Calculated properties

optB88-vdW//r2SCAN+rVV10 gives the reaction O-[C4H12NSi]* + Ru(EtCp)2 → O-Ru(EtCp)* + [C4H12NSi]EtCp (Ru(EtCp)2 = bis(ethylcyclopentadienyl)ruthenium) at a full inhibitor layer of bis(dimethylamino)dimethylsilane (bound by SiMe2(NMe2)2 + H* → SiC4H12N* + C2H7N; 2.1 per nm²) on a-SiO2 (4.1 OH/nm²) (1.45 nm² cell) (remark: not checked against measurements; from a constrained structure, not a true saddle; one patch of a glass that a learned potential made; the slab has a lower form) an apparent barrier (transition state vs. separated reactants) of 3.01 eV and an ETS − EIS, with the adsorbed state as initial state (IS) of 4.12 eV.
rev-vdW-DF2//r2SCAN+rVV10 predicts that the reaction Ru(tmm)(CO)3 → C7H5O3Ru* + H* (by C-H scission; Ru(tmm)(CO)3 = tricarbonyl(trimethylenemethane)ruthenium) at a full inhibitor layer of hexanethiol (bound by HexSH → C6H13S* + ½ H2; 5.7 per nm²), less one molecule per cell, on pristine Ru(0001) (1.57 nm² cell) (remark: not checked against measurements) has an apparent barrier (transition state vs. separated reactants) of 1.05 eV, an ETS − EIS, with the adsorbed state as initial state (IS) of 1.55 eV, a change in transition-state energy due to the inhibitor (inhibited − uninhibited, most favorable site on each) of 4.08 eV and an adsorbed-product state energy with respect to the isolated reactants of 0.50 eV.
HSE06-D3(BJ)//r2SCAN+rVV10 predicts that the reaction N-H* + HfCl4 → N-HfCl3* + HCl at a full inhibitor layer of butanal (bound by butanal → C4H8O*; 0.9 per nm²) on amorphous Si3N4 with surface densities of 4.3 NH2 and 4.3 NH per nm² (1.16 nm² cell) (remark: not checked against measurements; from a constrained structure, not a true saddle; its edge-sharing tetrahedra may be unusually reactive; one patch of a glass that a learned potential made; the slab has a lower form) has an apparent barrier (transition state vs. separated reactants) of -1.44 eV, an ETS − EIS, with the adsorbed state as initial state (IS) of 0.72 eV and a change in transition-state energy due to the inhibitor (inhibited − uninhibited, most favorable site on each) of 0.06 eV.